Simulation summary

r2SCAN predicts that Sc5SbSe5 in C2/m, no. 12 has a formation energy of -1.8 eV per atom. r²SCAN with HSE06 band edges predicts that the O vacancy in Bi3(TeO6)(BO3) in P63, no. 173 (6c site (0.21, 0.75, 0.34), most favorable growth conditions for this defect) (remark: further charges may be stable) has a formation energy with Fermi level in mid gap of 0.96 eV. r2SCAN predicts that Zr2CO in R3m, no. 160 has a formation energy of -1.9 eV per atom. r2SCAN gives the complex formed by C substituting for N and the Ga vacancy in wurtzite gallium nitride in P63mc, no. 186 (remark: C_N–v_Ga can rearrange into a lower defect) a binding energy (positive if they attract) (C_N(-1) + v_Ga(-2) → C_N–v_Ga(-3)) of -0.28 eV.